First-principles data

crystal; system; functional; remark; Bader charge of H [e]
an O vacancy holding one H in amorphous InGaZnO4; charge 0, with H bonded to Zn at 1.70 Å, Zn at 1.86 Å, and 2.69 Å from the nearest O; r²SCAN; a learned potential made the glass; -0.48